| Compound | Symmetry | System | Method | Remark | Result |
|---|---|---|---|---|---|
| Ti4CoCu8Al3 | P4/mmm | (001) plane strained biaxially by +1.6% | hybrid DFT (HSE06) | - | calculated band gap 0.00 eV |
| ZrTi7Au2Ag2 | I4mm | (001) plane strained biaxially by +0.75% | DFT (r2SCAN) | - | density of states within about 0.4 eV of the Fermi level 0.669 states/eV per atom; energy relative to the unstrained cell 0.469 meV/atom; mean in-plane stress, positive in tension 0.724 GPa |
| W2Mo | Cmcm | +2.4% biaxial strain in the (001) plane | DFT (r2SCAN) | doubtful | energy relative to the unstrained cell 27.49 meV/atom |
| FeCu3C6N6 | P-31m | - | DFT (PBEsol) | - | density of states within about 0.4 eV of the Fermi level 0.485 states/eV per atom; spin polarisation near the Fermi level -34.26 %; largest spin moment on one atom 0.506 μB |